At the HSE06 on r2SCAN geometries level, tetragonal SnO₂ (P42/mnm) with 4.17% of the Sn atoms replaced by P (1.1×10²¹ cm⁻³) (periodic array of neutral dopants, at the undoped r2SCAN lattice, no spin-orbit coupling) (remark: this method missed its lab check) shows a rise of the absorption edge (undoped host with as many electrons in rigid bands) of 1.510 eV, an optical effective mass (undoped host with as many electrons in rigid bands) of 0.386 m_e and a unscreened plasma energy (undoped host with as many electrons in rigid bands) of 2.03 eV.